DFT results

r²SCAN ΔSCF on r²SCAN+rVV10 geometries gives a surface Cu atom (bonded to O, and to N of the adsorbate; 0.4 Å below the adsorbate-free surface's top heavy atom; one of 2 alike) beside intact adsorbed HfCp(NMe2)3 on clean Cu2O(111) slab (adsorbed at an areal density of 0.81/nm²) (remark: its lab check passed, but had no case like this; another termination may be more stable; the surface is metastable, as it has a lower form; partly dissociated, with a bond stretched by over 18%; its calibration, in a metal, may not carry over; less sure for a transition metal in a compound) a core-level Cu 2p3/2 binding energy (from the vacuum level of the adsorbate-free surface, calibrated to one measured line) of 937.61 eV.

r²SCAN ΔSCF on r²SCAN+rVV10 geometries predicts that a surface Cu atom (bonded to 9 Cu, and to Al of the adsorbate; 0.1 Å below the adsorbate-free surface's top heavy atom) beside intact adsorbed Al(OMe)3 on pristine copper (111) substrate (adsorbed at an areal density of 1.14/nm²) (remark: its lab check passed, but had no case like this) has a core-level Cu 2p3/2 binding energy (from the Fermi level, calibrated to one measured line) of 932.97 eV, a core-level Cu 2p3/2 binding-energy shift (relative to the substrate's own line) of 0.17 eV, an initial-state part of the Cu 2p3/2 shift (relative to the substrate's own line) of 0.21 eV and a final-state (screening) part of the Cu 2p3/2 shift (relative to the substrate's own line) of -0.04 eV.